DFT results

r²SCAN+rVV10 gives Bi2Zr (Pnnm) a formation enthalpy of -0.39 eV per atom.
DFT-r2SCAN predicts that MgPd2Sn2 (P-3m1) has a formation enthalpy of -0.54 eV per atom.
DFT-r2SCAN gives Mg3ZnS4 (P-43m) a formation enthalpy of -1.47 eV per atom.
DFT-r2SCAN predicts that AuCa3Ge3 (C2/m) has a formation enthalpy of -0.77 eV per atom.